DFT results

MACE-MPA-0 (machine-learned potential) gives MgYAuGa in F-43m (+2% uniaxial strain along [110], other dimensions held) (remark: without LO-TO splitting) an ω<sub>max</sub>(Γ) of 189 1/cm.
HISS gives Na<sub>2</sub>MgSnSe<sub>4</sub> in I-4 (at 0.5 GPa) a theoretical band-gap energy of 3.09 eV.
DFT-PBEsol predicts that Pd<sub>2</sub>Co<sub>5</sub>NiGe<sub>4</sub> in Fmm2 has a net magnetic moment μ of 0.33 μ_B/atom.
hybrid DFT (HSE06) gives MgCdSSe in P3m1 a theoretical direct gap E<sub>g</sub>,dir of 2.402 eV.
HISS+SOC predicts that chalcopyrite CuGaTe<sub>2</sub> (+2% uniaxial strain along [100]) (remark: without LO-TO splitting) has an ω<sub>max</sub>(Γ) of 214 1/cm.
DFT (LDA) gives Pb<sub>3</sub>S<sub>2</sub>Se in I4/mmm (remark: doubtful: it includes the strain energy of another functional's geometry) an E<sub>f</sub> of -0.56 eV per atom.
DFT (r2SCAN) predicts that ordered In<sub>0.5</sub>Al<sub>0.5</sub>P in Pmmn has an E<sub>f</sub> of -0.21 eV per atom.
PBEsol+DMFT predicts that CaNbO<sub>3</sub> in Imma has a maximum dynamically screened moment of a d shell in the paramagnetic state of 0.261 Bohr magnetons, a max. d-shell μ<sub>inst</sub> of 1.498 Bohr magnetons and an effective mass enhancement of 1.306.